First-principles data

We ran r2SCAN with a full core hole on an O atom (neighbours Ga at 1.78 Å (which has 4 O), In at 2.04 Å (5 O), In at 2.13 Å (5 O)) in amorphous In-Ga-Zn oxide (In:Ga:Zn = 1:3:2) (defect-free, quenched sample 8, 1 eV broadening, energy scale calibrated to ZnO's measured peak) (remark: such values missed their lab check; a learned potential made the glass) and found that its leading-edge position of the O K-edge XAS at σ_abs = 0.25 Mb is 531.97 eV, its intensity-weighted mean energy of the O K-edge absorption (528–548 eV) is 538.81 eV, its energy of the 1st of 3 peaks in the oxygen K-edge X-ray absorption spectrum is 533.7 eV, its position of the 2nd of 3 oxygen K-edge absorption peaks is 535.8 eV and its O K-edge absorption peak energy (3rd of 3 peaks) is 538.1 eV.
When the reaction HCl* → Cl* + H* on Si/Ti-terminated C54-TiSi2(131) (axes a < b < c) is calculated with RPBE//rev-vdW-DF2 (remark: no saddle, as the path falls straight to the products; a reactant or product has no intact minimum), the peak energy of the proposed reaction pathway with respect to the gaseous reactant is 0.27 eV.